DFT results

crystal & symmetry & system & theory & electron work function [eV] \\
\hline
La$_{3}$Cu$_{4}$Si$_{4}$ & Immm, No. 71 & (114) facet & r2SCAN & 3.49 \\
Ti$_{2}$Ge & I4/mcm, No. 140 & (101) facet & r2SCAN & 3.65 \\